With r2SCAN meta-GGA, we obtain for a neutral As monovacancy in Nb2CAs MAX phase (P63/mmc, hexagonal) (32-atom supercell) a mean outward shift of the defect site's first shell of neighbours of 0.028 Å and a largest shift of a host atom of 0.041 Å.
Calculations on neutral Cu on the Sn site in SnZnCu2S4 (I-42m, tetragonal) (32-atom supercell) with DFT (PBEsol) yield a mean outward shift of the defect site's first shell of neighbours of -0.176 Å and a largest shift of a host atom of 0.180 Å.
With r2SCAN meta-GGA, we obtain for a neutral Mo monovacancy (12-fold site) in Mo5As4 (I4/m, tetragonal) (27-atom supercell) a mean outward shift of the defect site's first shell of neighbours of -0.023 Å and a largest shift of a host atom of 0.127 Å.
With DFT (PBEsol), we obtain for a neutral O monovacancy (next to 4 Cu) in Cu5Ag3O4 (Cm, monoclinic) (24-atom supercell) a mean outward shift of the defect site's first shell of neighbours of -0.304 Å and a largest shift of a host atom of 0.364 Å.
Calculations on a neutral B monovacancy (site 2 of 2) in NbTaTi2B8 (Pmmm, orthorhombic) (24-atom supercell) with DFT (PBEsol) yield a mean outward shift of the defect site's first shell of neighbours of -0.004 Å and a largest shift of a host atom of 0.040 Å.
Calculations on a neutral Al vacancy (site 1 of 2) in InGa3Al2N6 (P3m1) (36-atom cell) with DFT (PBE) yield a mean outward shift of the defect site's first shell of neighbours of 0.326 Å and a largest shift of a host atom of 0.356 Å.
Calculations on a neutral N monovacancy (site 1 of 6) in Al4GaInN6 (P3m1, trigonal) (36-atom supercell) with DFT (PBE) yield a mean outward shift of the defect site's first shell of neighbours of -0.021 Å and a largest shift of a host atom of 0.360 Å.
Calculations on a neutral O vacancy (site 1 of 2) in IrO2 (Cmmm) (under +1% of biaxial strain in the (110) plane, 24-atom cell) with DFT (PBEsol) yield a mean outward shift of the defect site's first shell of neighbours of -0.076 Å and a largest shift of a host atom of 0.086 Å.
Calculations on a neutral Li monovacancy in Ga2IrLi (I4/mmm, tetragonal) (biaxial ε∥ = +1.5% on (001), 32 atoms/cell) with DFT (PBEsol) yield a mean outward shift of the defect site's first shell of neighbours of -0.047 Å and a largest shift of a host atom of 0.115 Å.
Calculations on a neutral Si monovacancy (next to 3 Ge, 3 Mo, 2 Si and 2 W) in MoWGe2Si2 (Amm2, orthorhombic) (36-atom supercell) with r2SCAN meta-GGA yield a mean outward shift of the defect site's first shell of neighbours of -0.017 Å and a largest shift of a host atom of 0.192 Å.
Calculations on a neutral Ti vacancy (site 1 of 3) in Ti3CN2 (P-3m1) (48-atom cell) with DFT (PBEsol) yield a mean outward shift of the defect site's first shell of neighbours of 0.067 Å and a largest shift of a host atom of 0.073 Å.
With r2SCAN meta-GGA, we obtain for a neutral Sc vacancy (site 3 of 3) in MgSc7 (P-6m2) (24-atom cell) a mean outward shift of the defect site's first shell of neighbours of 0.047 Å and a largest shift of a host atom of 0.161 Å.
Calculations on a neutral S-on-Si antisite in tetragonal SiS2 (I-42d) (24-atom cell) with DFT (PBEsol) yield a mean outward shift of the defect site's first shell of neighbours of 0.106 Å and a largest shift of a host atom of 0.493 Å.
Calculations on a neutral Mo monovacancy in Mo2TiSi6 (C222, orthorhombic) (36-atom supercell) with DFT (PBE) yield a mean outward shift of the defect site's first shell of neighbours of -0.073 Å and a largest shift of a host atom of 0.147 Å.
With DFT (PBEsol), we obtain for a neutral Ga monovacancy (site 6 of 6) in Ga6As5Sb (P1, triclinic) (24-atom supercell) a mean outward shift of the defect site's first shell of neighbours of -0.285 Å and a largest shift of a host atom of 0.501 Å.
With r2SCAN meta-GGA, we obtain for a neutral Pd monovacancy in PdPtGeSi (Pmc21, orthorhombic) (32-atom supercell) a mean outward shift of the defect site's first shell of neighbours of -0.089 Å and a largest shift of a host atom of 0.251 Å.
Calculations on a neutral Ti monovacancy (next to 2 C and 4 N) in Ti6CN5 (P-1, triclinic) (24-atom supercell) with r2SCAN meta-GGA yield a mean outward shift of the defect site's first shell of neighbours of 0.073 Å and a largest shift of a host atom of 0.094 Å.
With DFT (PBE), we obtain for a neutral Hg monovacancy (site 2 of 2) in ZnHgCdS3 (P3m1, trigonal) (36-atom supercell) a mean outward shift of the defect site's first shell of neighbours of -0.174 Å and a largest shift of a host atom of 0.192 Å.
Calculations on a neutral F monovacancy in AuAgF4 (I4/mcm, tetragonal) (24-atom supercell) with r2SCAN meta-GGA yield a mean outward shift of the defect site's first shell of neighbours of -0.061 Å and a largest shift of a host atom of 0.185 Å.
With DFT (PBE), we obtain for a neutral Al monovacancy in cubic AlSb (32-atom supercell) a mean outward shift of the defect site's first shell of neighbours of -0.336 Å and a largest shift of a host atom of 0.336 Å.
With DFT (PBE), we obtain for a neutral N monovacancy (next to 3 Si) in ZrSi5N8 (I-4, tetragonal) (28-atom supercell) a mean outward shift of the defect site's first shell of neighbours of 0.009 Å and a largest shift of a host atom of 0.185 Å.
With r2SCAN meta-GGA, we obtain for neutral In on the P site (site 1 of 5) in GaIn4P5 (Cm, monoclinic) (30-atom supercell) a mean outward shift of the defect site's first shell of neighbours of 0.172 Å and a largest shift of a host atom of 0.236 Å.
With r²SCAN+D3(BJ), we obtain for a neutral Hf vacancy (next to 3 Se and 3 Te) in Hf2SSe2Te (P3m1) (24-atom cell) a mean outward shift of the defect site's first shell of neighbours of 0.105 Å and a largest shift of a host atom of 0.425 Å.
Calculations on a neutral S monovacancy (next to 6 Pb) in CdPb2S2Se (P3m1, trigonal) (24-atom supercell) with DFT (PBEsol) yield a mean outward shift of the defect site's first shell of neighbours of -0.086 Å and a largest shift of a host atom of 0.095 Å.
Calculations on a neutral N monovacancy (site 3 of 6) in Al3Ga2InN6 (Cm, monoclinic) (24-atom supercell) with DFT (PBE) yield a mean outward shift of the defect site's first shell of neighbours of -0.038 Å and a largest shift of a host atom of 0.161 Å.
Calculations on neutral Fe on the Si site in CoFeLa2Si2 (P-4m2, tetragonal) (24-atom supercell) with DFT (PBE) yield a mean outward shift of the defect site's first shell of neighbours of -0.022 Å and a largest shift of a host atom of 0.039 Å.
With r2SCAN meta-GGA, we obtain for neutral Sb on the Ru site in half-Heusler RuTaSb (24-atom supercell) a mean outward shift of the defect site's first shell of neighbours of 0.155 Å and a largest shift of a host atom of 0.186 Å.
With r²SCAN+rVV10, we obtain for a neutral Bi monovacancy (site 2 of 3) in ScGeBi3Te7 (P3m1, trigonal) (36-atom supercell) a mean outward shift of the defect site's first shell of neighbours of -0.001 Å and a largest shift of a host atom of 0.196 Å.
Calculations on neutral Ga on the Al site (site 1 of 3) in Al3GaB2N6 (Cm, monoclinic) (36-atom supercell) with DFT (PBEsol) yield a mean outward shift of the defect site's first shell of neighbours of 0.040 Å and a largest shift of a host atom of 0.062 Å.
With DFT (PBEsol), we obtain for a neutral Sn monovacancy (site 1 of 3) in GeSiCSn (P3m1, trigonal) (36-atom supercell) a mean outward shift of the defect site's first shell of neighbours of 0.451 Å and a largest shift of a host atom of 0.614 Å.
With DFT (PBEsol), we obtain for a neutral Si monovacancy (site 1 of 2) in YSi2TaO8 (I-4m2, tetragonal) (36-atom supercell) a mean outward shift of the defect site's first shell of neighbours of -0.257 Å and a largest shift of a host atom of 0.522 Å.
With DFT (PBE), we obtain for neutral Cs on the Rb site in RbCs3Cl4 (Cmmm, orthorhombic) (32-atom supercell) a mean outward shift of the defect site's first shell of neighbours of 0.053 Å and a largest shift of a host atom of 0.053 Å.